DFT results

crystal  space group  case  functional  result
La4Cu2Te3  C2/m  (10-1) surface  PBEsol  surface energy γ 0.66 J m-2
hexagonal La5Ge3C  P63/mcm  -  r²SCAN  ΔHf -0.73 eV per atom
rhombohedral NaNbF6  R-3  -  G₀W₀@r2SCAN  calculated G0W0 band gap 10.14 eV
Ti2Co3Si  P63/mmc  (10-12) surface  r²SCAN  surface energy γ 2.52 J m-2
monoclinic Sr6Bi2Te3  C2/m  (131)-oriented surface  r2SCAN+rVV10  surface energy γ 0.41 J m-2
Co5Ir2Pd8  I4/m  -  r²SCAN  calculated band-gap energy 0.00 eV
tetragonal Cu16Zn8Ge7TeS32  P-4  -  r²SCAN  ΔHf -0.52 eV per atom
MgIr3Ge2  Pnma  -  r²SCAN  compression modulus 148 GPa